DFT results

When SiMe3Cl adsorbed on bare rutile SnO2(110) (coverage 0.78 per nm², intact) is calculated with r2SCAN+rVV10 (remark: at best metastable, as a reacted form is lower in r2SCAN+rVV10), the shortest bond from adsorbate Cl to surface Sn is 2.69 Å, the largest change in Si-Cl bond length on adsorption is 0.071 Å and the largest change in Si-C bond length on adsorption is -0.017 Å.